Simulation summary

- Ni7Ag2 [No. 162], neutral nickel vacancy (V_{Ni}) (next to 6 Ag and 6 Ni), 27-site supercell, μ_Ni at the Ni-rich limit: MACE-MPA-0 (machine-learned potential) formation energy 0.47 eV
- Mg2LaPt2 [No. 123], neutral lanthanum-on-magnesium antisite (La_{Mg}), vs. pure elements, 30 atoms/cell: HSE06 (remark: doubtful: it includes the strain energy of another functional's geometry) formation energy 1.13 eV